First-principles data

When an Ag-for-Al substitution (Ag(Al)) in AlN (spin magnetic moments of 2 and 1 μB in charge states 0 and -1, respectively) is calculated with DD-r2SCAN (remark: from an extrapolated curve; such barriers missed their lab check, and real ones can be far lower), the classical capture barrier from the configuration-coordinate curves (hole capture at charge -1) is 1.42 eV.

When an O atom (bonded to H and C, and to In of the surface; donating an H bond to O) of intact adsorbed HCOOH on bixbyite (Ia-3) In2O3 with a hydroxylated (111) face carrying bridging OH at an areal density of 3.4 nm⁻² (coverage = 0.56/nm2) is calculated with r2SCAN ΔSCF on r2SCAN+rVV10 geometries (remark: not checked against measurements; at best metastable, as a reacted form is lower), the core-level O 1s binding-energy shift (relative to O bonded to H and C in gaseous HCOOH) is -4.28 eV, the initial-state part of the O 1s shift (relative to O bonded to H and C in gaseous HCOOH) is -1.95 eV and the final-state (screening) part of the O 1s shift (relative to O bonded to H and C in gaseous HCOOH) is -2.33 eV.